{"compound": "TiYLuBaO6", "space_group": "#7", "method": "DFT (r2SCAN)", "modulus of rigidity (G) [GPa]": 77, "Young modulus [GPa]": 200}
{"compound": "InKAs4", "space_group": "#43", "method": "DFT (r2SCAN)", "modulus of rigidity (G) [GPa]": 19, "Young modulus [GPa]": 48}
{"compound": "ZrBe2GeN4", "space_group": "#121", "method": "DFT (r2SCAN)", "modulus of rigidity (G) [GPa]": 76, "Young modulus [GPa]": 199}
{"compound": "Bi2Sc2ThLaSb2", "space_group": "#166", "method": "DFT (r2SCAN)", "modulus of rigidity (G) [GPa]": 35, "Young modulus [GPa]": 89}
{"compound": "Mg4NiO5", "space_group": "P63/mmc", "method": "r2SCAN+U", "modulus of rigidity (G) [GPa]": 125, "Young modulus [GPa]": 303}
{"compound": "CaRe4B4", "space_group": "P42/n", "method": "DFT (r2SCAN)", "modulus of rigidity (G) [GPa]": 128, "Young modulus [GPa]": 329}
{"compound": "Sc2Ge2Se5", "space_group": "#164", "method": "r2SCAN+rVV10", "modulus of rigidity (G) [GPa]": 25, "Young modulus [GPa]": 63}
{"compound": "LiSiBS4", "space_group": "#82", "method": "r2SCAN+rVV10", "modulus of rigidity (G) [GPa]": 29, "Young modulus [GPa]": 73}
{"compound": "SiAs4S8", "space_group": "#82", "method": "r2SCAN+rVV10", "modulus of rigidity (G) [GPa]": 8, "Young modulus [GPa]": 20}
{"compound": "Hf2Ta2O9", "space_group": "C2/c", "method": "DFT (r2SCAN)", "modulus of rigidity (G) [GPa]": 84, "Young modulus [GPa]": 214}
{"compound": "Ba(IO3)2·H2O", "space_group": "P-1", "method": "DFT (r2SCAN)", "modulus of rigidity (G) [GPa]": 15, "Young modulus [GPa]": 40}
{"compound": "VClF2", "space_group": "C2/m", "method": "r2SCAN+U+rVV10", "modulus of rigidity (G) [GPa]": 21, "Young modulus [GPa]": 54}
{"compound": "Sn19Cu7Ba4", "space_group": "#217", "method": "r2SCAN+rVV10", "modulus of rigidity (G) [GPa]": 13, "Young modulus [GPa]": 37}
{"compound": "Au3Si4P4H", "space_group": "P3m1", "method": "DFT (r2SCAN)", "modulus of rigidity (G) [GPa]": 29, "Young modulus [GPa]": 75}
{"compound": "Zn3TeO6", "space_group": "Ia-3", "method": "DFT (r2SCAN)", "modulus of rigidity (G) [GPa]": 59, "Young modulus [GPa]": 157}
{"compound": "Ba3SnS", "space_group": "Pnma", "method": "DFT (r2SCAN)", "modulus of rigidity (G) [GPa]": 14, "Young modulus [GPa]": 36}
{"compound": "Ca2Pb (dicalcium plumbide)", "space_group": "#62", "method": "r2SCAN+rVV10", "modulus of rigidity (G) [GPa]": 18, "Young modulus [GPa]": 46}
{"compound": "BiNbO4 (bismuth niobate)", "space_group": "#13", "method": "DFT (r2SCAN)", "modulus of rigidity (G) [GPa]": 55, "Young modulus [GPa]": 144}
{"compound": "VMoO5F", "space_group": "P21", "method": "r2SCAN+U", "modulus of rigidity (G) [GPa]": 31, "Young modulus [GPa]": 72}
{"compound": "ZrSc3C3O", "space_group": "#166", "method": "DFT (r2SCAN)", "modulus of rigidity (G) [GPa]": 76, "Young modulus [GPa]": 191}
{"compound": "Bi2Ti2O7 (bismuth pyrotitanate)", "space_group": "#9", "method": "DFT (r2SCAN)", "modulus of rigidity (G) [GPa]": 48, "Young modulus [GPa]": 127}
{"compound": "Mn3Al2Si4", "space_group": "C2", "method": "DFT (r2SCAN)", "modulus of rigidity (G) [GPa]": 104, "Young modulus [GPa]": 251}
{"compound": "Mo8Cr3N12", "space_group": "#162", "method": "DFT (r2SCAN)", "modulus of rigidity (G) [GPa]": 218, "Young modulus [GPa]": 532}
{"compound": "CoErB4", "space_group": "#55", "method": "DFT (r2SCAN)", "modulus of rigidity (G) [GPa]": 184, "Young modulus [GPa]": 425}
{"compound": "Si7C", "space_group": "#215", "method": "DFT (r2SCAN)", "modulus of rigidity (G) [GPa]": 81, "Young modulus [GPa]": 197}
{"compound": "Al4MnC2", "space_group": "#12", "method": "DFT (r2SCAN)", "modulus of rigidity (G) [GPa]": 68, "Young modulus [GPa]": 167}
{"compound": "TeS2 (tellurium disulfide)", "space_group": "#166", "method": "r2SCAN+rVV10", "modulus of rigidity (G) [GPa]": 17, "Young modulus [GPa]": 44}
{"compound": "Bi2In2RbCs5As2", "space_group": "#5", "method": "r2SCAN+rVV10", "modulus of rigidity (G) [GPa]": 6, "Young modulus [GPa]": 16}
{"compound": "WZr2O6", "space_group": "#137", "method": "r2SCAN+U", "modulus of rigidity (G) [GPa]": 121, "Young modulus [GPa]": 306}
{"compound": "WAl2CN2", "space_group": "#156", "method": "DFT-PBEsol", "modulus of rigidity (G) [GPa]": 120, "Young modulus [GPa]": 309}
{"compound": "SnCs5As2P", "space_group": "#14", "method": "r2SCAN+rVV10", "modulus of rigidity (G) [GPa]": 7, "Young modulus [GPa]": 19}
{"compound": "HfScTe3", "space_group": "#148", "method": "DFT (r2SCAN)", "modulus of rigidity (G) [GPa]": 31, "Young modulus [GPa]": 76}